DFT results

r2SCAN predicts that sodium lanthanum titanate (P4/mmm) has an energy of formation of -3.38 eV per atom.

AM05 gives Ca3ZnO (Pm-3m) an energy of formation of -1.23 eV per atom.

HSE06 predicts that VNb2Mo4 (R3m) has an energy of formation of 0.32 eV per atom.

PET-MAD-S 1.6 (machine-learned potential) gives ordered Mg0.5Cd0.25Zn0.25S (Cm) an energy of formation of -1.29 eV per atom.

TM predicts that ordered Hf0.5Zr0.5As0.5P0.5 (P-6m2) has an energy of formation of -1.35 eV per atom.

r2SCAN predicts that Pt7Ag (Fm-3m) has an energy of formation of -0.02 eV per atom.

BEEF-vdW gives BaAg2 (Cmmm) an energy of formation of -0.35 eV per atom.

OFR2 gives LaCdGa (P63/mmc) (remark: doubtful: it includes the strain energy of another functional's geometry) an energy of formation of -0.54 eV per atom.

r2SCAN predicts that Cr2InTaO6 (R3) has an energy of formation of -2.19 eV per atom.

PBEsol predicts that Ni2CoPb (F-43m) has an energy of formation of 0.28 eV per atom.

rev-vdW-DF2 predicts that ZrTeHI (R3m) has an energy of formation of -1.02 eV per atom.

PBEsol gives ordered In0.6Ga0.4Sb0.2As0.8 (Cm) an energy of formation of -0.19 eV per atom.

PBEsol gives Ti3Ru (Pm-3n) an energy of formation of -0.28 eV per atom.

r2SCAN predicts that LiMnBiO (Pmma) has an energy of formation of -1.17 eV per atom.

SevenNet-0 (machine-learned potential) gives MnFe3 (Pmmn) an energy of formation of 0.02 eV per atom.

LDA predicts that Al2Ga2N2PAs (Cm) (remark: doubtful: it includes the strain energy of another functional's geometry) has an energy of formation of -0.62 eV per atom.